Computed values

Formula, System, Theory, Result
isolated neutral P–Ca atom pair, lowest of the calculated electronic states, scalar-relativistic r²SCAN, gap from the lowest to the next electron configuration found with the atoms 1.1 Å apart 0.59 eV; gap from the lowest to the next electron configuration found with the atoms 1.2 Å apart 0.97 eV; gap from the lowest to the next electron configuration found with the atoms 2 Å apart 0.61 eV; gap from the lowest to the next electron configuration found with the atoms 2.2 Å apart 0.05 eV
an isolated pair of neutral Zr and Ag atoms, lowest electronic state found, scalar-relativistic r²SCAN, gap from the lowest to the next electron configuration found with the atoms 0.8 Å apart 0.45 eV; gap from the lowest to the next electron configuration found with the atoms 0.9 Å apart 0.58 eV; gap from the lowest to the next electron configuration found with the atoms 1 Å apart 0.85 eV; gap from the lowest to the next electron configuration found with the atoms 1.1 Å apart 0.57 eV; gap from the lowest to the next electron configuration found with the atoms 1.2 Å apart 0.19 eV; gap from the lowest to the next electron configuration found with the atoms 1.3 Å apart 0.02 eV